1. PbSSeSn [Cm, #8], As_Se center (next to 2 Pb and 3 Sn), substituted fraction x = 1/6: HSE06 calculated widest gap near the Fermi level 0.722 eV, calculated gap between filled and empty levels 0.000 eV
2. GaPt6Y [P4/mmm, #123], Zn_Ga center, substituted fraction x = 1/4: r2SCAN lattice constant a 4.036 Å, lattice constant c 7.888 Å, mean distance from the doped site to its 12 nearest neighbours 2.772 Å, change in volume per atom -0.155 %
3. Co2Cu2Ni [I4mm, #107], (110) surface, 3.5 Å thin film: HISS (remark: doubtful: the run may have ended in a false, metastable or unconverged electronic or spin state) work function 4.69 eV
4. MgNbPd6 [P4/mmm], Ti substituting for Nb, 1 in 4: r2SCAN lattice constant a 3.938 Å, lattice constant c 7.820 Å, mean distance from the doped site to its 12 nearest neighbours 2.751 Å, change in volume per atom -0.394 %